Simulation summary

bixbyite In₂O₃, complex formed by interstitial F and a Mo atom occupying an In lattice site, charge +1, spin 1/2, on the In site with 6 O at a mean 2.19 Å, about C1 symmetry, nucleus: In with 6 O at 2.11 to 2.27 Å, 3.39 Å from the atom with the most spin / PBEsol on HSE06 geometries (remark: the isotropic part lacks core polarization) / Fermi contact hyperfine parameter a of ¹¹⁵In 127 MHz / anisotropic ¹¹⁵In hyperfine interaction constant b (A∥ = a + 2b) 3.86 MHz